When a Cl atom (bonded to 3 Cu of the surface) of reacted SiCl2 (split into ClSi (on Cu) and Cl (on Cu)) on bare Cu(111) surface (at a coverage of 1.14/nm²) is calculated with PBEsol ΔSCF on r2SCAN+rVV10 geometries (remark: its lab check passed, but had no case like this; other products may be lower), the binding energy of the Cl 2p3/2 photoemission line (zero at the Fermi level, calibrated using one measured line) is 198.41 eV. When a Cl atom (in ClHHfO; bonded to Hf; accepting an H bond from O) of the adsorbed product of the step (O)2HfCl2* + H2O → (O)2HfCl(OH)* + HCl (earlier: HfCl4 binds at O-H and loses Cl as HCl, then the grafted group loses Cl as HCl to another O-H) on amorphous SiO2 with 4.1 OH per nm² (coverage 0.69 per nm²) is calculated with PBEsol ΔSCF on r2SCAN+rVV10 geometries (remark: its lab check passed, but had no case like this; one small patch, and a learned potential made the glass; the surface is metastable, as it has a lower form; the product may have lower forms), the Cl 2p3/2 core-level binding energy (CLBE, from the surface's pre-adsorption vacuum level, aligned to one measured peak) is 205.07 eV. We ran r2SCAN ΔSCF on r2SCAN+rVV10 geometries on a Cl atom (bonded to Ti; accepting 3 H bonds from O; one of 3 alike) of intact adsorbed TiCl4 on am-HfO2 with a surface OH concentration of 6.7 per nm² (at a coverage of 0.84/nm²) (remark: its lab check passed, but had no case like this; one small patch, and a learned potential made the glass; a bond of the surface opens) and found that its Cl 2p3/2 core-level binding energy (CLBE, from the surface's pre-adsorption vacuum level, aligned to one measured peak) is 202.84 eV. We ran PBEsol ΔSCF on r2SCAN+rVV10 geometries on a Cl atom (bonded to Ti, and to Ni of the surface) of intact adsorbed TiCl4 on bare NiSi(010), in the setting Pnma, whose b is the shortest axis (coverage 0.89 per nm²) (remark: its lab check passed, but had no case like this; the thin slab distorts; the surface is metastable, as it has a lower form; may be in another magnetic state; at best metastable, as a reacted form is lower) and found that its binding energy of the Cl 2p3/2 photoemission line (zero at the Fermi level, calibrated using one measured line) is 198.62 eV. We ran r2SCAN ΔSCF on r2SCAN+rVV10 geometries on a Cl atom (bonded to 3 Ru of the surface; one of 2 alike) of reacted SOCl2 (split into OS (on Ru) and 2 × Cl (on Ru)) on bare Ru(0001) surface (at a coverage of 0.99/nm²) (remark: other products may be lower) and found that its binding energy of the Cl 2p3/2 photoemission line (zero at the Fermi level, calibrated using one measured line) is 198.81 eV. We ran HSE06 ΔSCF on r2SCAN+rVV10 geometries on a Cl atom (bonded to Ti) of intact adsorbed TiCl4 on pristine surface of amorphous InGaZnO4 (at a coverage of 0.86/nm²) (remark: its lab check passed, but had no case like this; one small patch, and a learned potential made the glass) and found that its Cl 2p3/2 core-level binding energy (CLBE, from the surface's pre-adsorption vacuum level, aligned to one measured peak) is 204.33 eV. When a Cl atom (bonded to 3 Mo of the surface; one of 4 alike) of reacted MoCl5 (split into ClMo (on Mo) and 4 × Cl (on Mo)) on bare Mo(110) (coverage 0.89 per nm²) is calculated with PBEsol ΔSCF on r2SCAN+rVV10 geometries (remark: its lab check passed, but had no case like this; other products may be lower), the binding energy of the Cl 2p3/2 photoemission line (zero at the Fermi level, calibrated using one measured line) is 199.45 eV. When a Cl atom (in ClMoO2; bonded to Mo; accepting an H bond from O) of the adsorbed product of the step O-H* + MoO2Cl2 → O-MoO2Cl* + HCl on (3OH + H2O)/GaN(0001) with one adsorbate on each top-layer Ga (at a coverage of 0.95/nm²) is calculated with PBEsol ΔSCF on r2SCAN+rVV10 geometries (remark: its lab check passed, but had no case like this; the slab has an unscreened polarization field; the surface is metastable, as it has a lower form; the slab's own field lowers the top's lines by roughly 0.2 eV against the substrate's; the product may have lower forms), the Cl 2p3/2 core-level binding energy (CLBE, from the surface's pre-adsorption vacuum level, aligned to one measured peak) is 203.08 eV. When a Cl atom (in Cl2HMoO2; bonded to Mo; one of 2 alike) of reacted MoO2Cl2 (split into Cl2MoO (on H and Si) and O (on Si)) on fully H-covered Si(111) (one terminal H per top Si) (at a coverage of 0.87/nm²) is calculated with PBEsol ΔSCF on r2SCAN+rVV10 geometries (remark: its lab check passed, but had no case like this; other products may be lower), the Cl 2p3/2 core-level binding energy (CLBE, from the surface's pre-adsorption vacuum level, aligned to one measured peak) is 202.35 eV. We ran HSE06 ΔSCF on r2SCAN+rVV10 geometries on a Cl atom (in AlCl2H5HfN3; bonded to Al; accepting 2 H bonds from N) of the adsorbed product of the step Hf-N-H* + AlCl3 → Hf-N-AlCl2* + HCl (earlier: HfCl4 binds at N-H and loses Cl as HCl, then NH3 replaces the grafted group's Cl with NH2, releasing HCl (three times)) on β-Si3N4(0001) with 6.0 NH2 and 6.0 NH per nm² (coverage 0.67 per nm²) (remark: its lab check passed, but had no case like this; the product may have lower forms) and found that its Cl 2p3/2 core-level binding energy (CLBE, from the surface's pre-adsorption vacuum level, aligned to one measured peak) is 202.64 eV. We ran PBEsol ΔSCF on r2SCAN+rVV10 geometries on a Cl atom (bonded to Al; accepting an H bond from O; one of 2 alike) of intact adsorbed AlMeCl2 on am-Al2O3 with a surface OH concentration of 7.2 per nm² (at a coverage of 0.90/nm²) (remark: its lab check passed, but had no case like this; one small patch, and a learned potential made the glass; the surface is metastable, as it has a lower form) and found that its Cl 2p3/2 core-level binding energy (CLBE, from the surface's pre-adsorption vacuum level, aligned to one measured peak) is 204.36 eV. When a Cl atom (bonded to 2 Zr of the surface) of the adsorbed product of the step HfCl4 → HfCl3* + Cl* on bare m-ZrO2(-111) surface (at a coverage of 0.75/nm²) is calculated with HSE06 ΔSCF on r2SCAN+rVV10 geometries (remark: its lab check passed, but had no case like this; the product may have lower forms), the Cl 2p3/2 core-level binding energy (CLBE, from the surface's pre-adsorption vacuum level, aligned to one measured peak) is 203.18 eV. When a Cl atom (bonded to Cl, and to Ir of the surface) of intact adsorbed Cl2 on Ir(111), with a quarter layer of O in fcc hollows (2×2) (coverage 0.98 per nm²) is calculated with RPBE ΔSCF on r2SCAN+rVV10 geometries (remark: at best metastable, as a reacted form is lower), the binding energy of the Cl 2p3/2 photoemission line (zero at the Fermi level, calibrated using one measured line) is 198.33 eV. When a Cl atom (bonded to Si, and to Ti of the surface; one of 2 alike) of intact adsorbed SiH2Cl2 on bare TiN(100) (coverage 0.86 per nm²) is calculated with RPBE ΔSCF on r2SCAN+rVV10 geometries (remark: its lab check passed, but had no case like this; at best metastable, as a reacted form is lower), the binding energy of the Cl 2p3/2 photoemission line (zero at the Fermi level, calibrated using one measured line) is 199.83 eV. We ran PBEsol ΔSCF on r2SCAN+rVV10 geometries on a Cl atom (in C2H6ClSi; bonded to Si, and to Al of the surface) of reacted SiMe2Cl2 (split into C2H6ClSi (on Al and Ni) and Cl (on Al and Ni)) on bare NiAl (110) substrate (at a coverage of 1.08/nm²) (remark: its lab check passed, but had no case like this; other products may be lower) and found that its binding energy of the Cl 2p3/2 photoemission line (zero at the Fermi level, calibrated using one measured line) is 199.16 eV. When a Cl atom (bonded to 3 Rh of the surface; one of 2 alike) of reacted SOCl2 (split into OS (on Rh) and 2 × Cl (on Rh)) on bare Rh(111) surface (at a coverage of 1.01/nm²) is calculated with RPBE ΔSCF on r2SCAN+rVV10 geometries (remark: other products may be lower), the binding energy of the Cl 2p3/2 photoemission line (zero at the Fermi level, calibrated using one measured line) is 198.65 eV.